## rhombohedral Ba1 F6 Mn1 (#166)
r2SCAN + SOC results
magnetocrystalline anisotropy coefficient: -0.072 MJ/m³
anisotropy energy E$_{ani}$: -0.049 meV per magnetic atom
spin-only magnetisation: 0.32 T

## Y2Co3Ru (R-3m)
r2SCAN + SOC results
magnetocrystalline anisotropy coefficient: -1.14 MJ/m³
anisotropy energy E$_{ani}$: -0.17 meV per magnetic atom
spin-only magnetisation: 0.53 T